Simulation summary

1. AlCo<sub>3</sub>W<sub>2</sub> (Cmmm): r2SCAN average volume per atom 12.4 Å3/atom
2. Cu3Au-type Ir<sub>3</sub>V: MS2 N(E) within ~0.2 eV of E<sub>F</sub> 0.470 states/eV per atom, average Fermi velocity 5.263 10⁵ m/s
3. pyrite-type PtN<sub>2</sub>: PBEsol enthalpy of formation 0.24 eV per atom
4. chalcopyrite TlAgSe<sub>2</sub>: r2SCAN (remark: without LO-TO splitting) top zone-centre optical mode 175 1/cm
5. VTaCB (P-6m2), on the lattice of VTaCN: PBEsol+DMFT long-time d-shell moment in the paramagnet (maximum over sites) 0.109 μ_B, largest instantaneous d-shell magnetic moment 1.736 μ_B, mass enhancement m*/m 1.146
6. NiCo<sub>3</sub> (Pm-3m), at 3 GPa: HSE06 (remark: without LO-TO splitting) top zone-centre optical mode 300 1/cm
7. LaIrGa3 (Fmm2): HSE06 calculated bandgap 0.00 eV
8. PbCu<sub>2</sub>SeTe<sub>2</sub> (Cmc2<sub>1</sub>): PBEsol average volume per atom 27.3 Å3/atom
9. Sn<sub>5</sub>GeSi<sub>4</sub> (Imm2): HISS calculated bandgap 1.09 eV
10. Na2MnSnS4 (I-4): r2SCAN average volume per atom 25.4 Å3/atom
11. CdMgSi<sub>2</sub>Sb<sub>4</sub> (I-4): HSE06 highest zone-center phonon frequency of the computed cell 346.5 1/cm
12. CoCN2 (R-3m): WC N(E) within ~0.4 eV of E<sub>F</sub> 0.567 states/eV per atom
13. Al<sub>2</sub>MgSe<sub>4</sub> (I-42m): rev-vdW-DF2 (remark: without LO-TO splitting) top zone-centre optical mode 406 1/cm
14. Ag<sub>2</sub>K<sub>2</sub>CsH<sub>5</sub> (C2/m): PBEsol enthalpy of formation 0.11 eV per atom
15. Ti2Rh (I4/mmm), +1% biaxial strain in the (100) plane: r2SCAN lowest zone-center optical phonon frequency (negative if imaginary) 168.6 1/cm
16. Au<sub>5</sub>V (Amm2): r2SCAN (remark: doubtful) average volume per atom 17.2 Å3/atom
17. BiInRb<sub>2</sub>I<sub>6</sub> (R3), at 1 GPa: PET-OMAD-S (machine-learned potential) (remark: doubtful) average volume per atom 42.4 Å3/atom
18. AlIn<sub>4</sub>P<sub>5</sub> (I-4m2): MACE-MPA-0+D3(BJ) (machine-learned potential) average volume per atom 24.7 Å3/atom
19. CdPb3Se2STe (Cm): PBEsol (remark: doubtful) direction-averaged optical dielectric constant 13.48, directionally averaged long-wavelength refractive index 3.672
20. TiRhAg2 (I4/mmm), at 4.5 GPa: r2SCAN volume change -2.621 %
21. Na2RuBr6 (R-3): optB88-vdW calculated bandgap 0.00 eV
22. BiInTl<sub>3</sub>Ba<sub>4</sub>As<sub>3</sub> (Cm): r2SCAN hole eff. mass (directional harmonic avg.) 0.531 m_e, polycrystalline shear modulus in the Voigt-Reuss-Hill approximation 18.07 GPa, Hill Young's modulus E<sub>H</sub> 45.70 GPa, highest zone-center phonon frequency of the computed cell 147.7 1/cm, alloy formation enthalpy from the Cm parent compounds Ba<sub>4</sub>Tl<sub>3</sub>InAs<sub>4</sub> and Ba<sub>4</sub>Tl<sub>3</sub>InBi<sub>4</sub> 9.808 meV/atom, ν<sub>VRH</sub> 0.265
23. Ag2GaBSSe3 (P1), +1% biaxial strain in the (001) plane: PBEsol+D3(BJ) average volume per atom 19.8 Å3/atom
24. KNa2Au3P2 (R-3m): HSE06 length of lattice vector a 5.929 Å, c-axis length 18.78 Å, mass per unit volume 6.429 g/cm^3, average nearest-neighbour interatomic distance 2.673 Å, P–neighbour distance averaged over the 3 closest atoms 2.408 Å
25. InLiO<sub>2</sub> (R-3m): PBEsol (remark: doubtful) hole eff. mass (directional harmonic avg.) 1.110 m_e
26. CoNi (Pm-3m): mBEEF calculated bandgap 0.00 eV
27. CuPdSr<sub>2</sub> (R3m), (11-20)-plane biaxial strain: -2%: CHGNet 0.3.0 (machine-learned potential) (remark: without LO-TO splitting) top zone-centre optical mode 154 1/cm
28. Zn<sub>2</sub>HgMgTe<sub>4</sub> (Cm): PBEsol electron effective mass m* 0.06 m_e
29. 1T-PtS<sub>2</sub>, (10-10)-plane biaxial strain: +3%: r2SCAN+D3(BJ) calculated direct band gap 0.961 eV
30. NiIrMnV (Pmmm), -2% [100] uniaxial strain: r2SCAN (remark: doubtful) N(E) within ~0.2 eV of E<sub>F</sub> 0.783 states/eV per atom, average Fermi velocity 3.253 10⁵ m/s, DOS spin polarization near E<sub>F</sub> -38.85 %, largest atomic spin magnetic moment 3.394 μ_B, ΔE vs. the undeformed cell 2.457 meV/atom, uniaxial stress (tension positive) -3.018 GPa
31. GaNiSc<sub>2</sub> (P4/mmm): HSE06 stiffness matrix element C13 80.12 GPa, stiffness matrix element C33 117.9 GPa, stiffness matrix element C44 59.87 GPa, ν<sub>VRH</sub> 0.292, v<sub>L</sub> (polycrystal) 5.507 km/s, transverse sound velocity v<sub>t</sub> of the polycrystalline aggregate 2.983 km/s
32. Mg2TiCd (P4/mmm): AM05 (remark: not the ground state) magnetization M 0.00 Bohr magnetons per atom